{"formula": "Ho7FeI12", "sg": "R-3", "xc": "r2SCAN+rVV10", "total magnetic moment without the 4f contribution [μB per formula unit]": 1, "magnetisation excluding the 4f contribution [T]": 0.016}
{"formula": "Cu3TmBa2O6", "sg": "P4/mmm", "xc": "r²SCAN", "total magnetic moment without the 4f contribution [μB per formula unit]": 0.00}
{"formula": "Bi2MnHo6", "sg": "P-62m", "xc": "r2SCAN+rVV10", "total magnetic moment without the 4f contribution [μB per formula unit]": 1.1, "magnetisation excluding the 4f contribution [T]": 0.051, "Fermi-level spin polarization in percent (4f moments excluded)": -5}
{"formula": "Mn3Nd2Sb4S12", "sg": "P-1", "xc": "r²SCAN", "total magnetic moment without the 4f contribution [μB per formula unit]": 0.00}
{"formula": "Er-211 (CuEr2BaO5)", "xc": "r2SCAN+U", "total magnetic moment without the 4f contribution [μB per formula unit]": 0.00}
{"formula": "TbMn2", "sg": "Cmcm", "xc": "r²SCAN", "total magnetic moment without the 4f contribution [μB per formula unit]": 0.02, "magnetisation excluding the 4f contribution [T]": 0.004, "Fermi-level spin polarization in percent (4f moments excluded)": 11}
{"formula": "FeErC2", "sg": "Amm2", "xc": "r²SCAN", "total magnetic moment without the 4f contribution [μB per formula unit]": 0.00}
{"formula": "TmFe4B", "sg": "P6/mmm", "xc": "r²SCAN", "total magnetic moment without the 4f contribution [μB per formula unit]": 8.37, "magnetisation excluding the 4f contribution [T]": 1.27, "Fermi-level spin polarization in percent (4f moments excluded)": -8}
{"formula": "PaPm2Rb2S6", "sg": "C2/m", "xc": "r2SCAN+rVV10", "total magnetic moment without the 4f contribution [μB per formula unit]": 1, "magnetisation excluding the 4f contribution [T]": 0.034}
{"formula": "MnTmCsTe3", "sg": "Cmcm", "xc": "r2SCAN+rVV10", "total magnetic moment without the 4f contribution [μB per formula unit]": 0.00}
{"formula": "PaPm3Rb3S8", "sg": "R-3m", "xc": "r2SCAN+rVV10", "total magnetic moment without the 4f contribution [μB per formula unit]": 1, "magnetisation excluding the 4f contribution [T]": 0.026}
{"formula": "Co2PrB2C", "sg": "I4/mmm", "xc": "r²SCAN", "total magnetic moment without the 4f contribution [μB per formula unit]": 0.00}